Simulation summary

MnFe (1 0 0) surface (Pmma, no. 51) / r2SCAN meta-GGA / surface energy 1.8 J/m^2
Tl₃GeTe₃ (1 0 -1) surface (P-1, no. 2) / r²SCAN+rVV10 / surface energy 0.3 J/m^2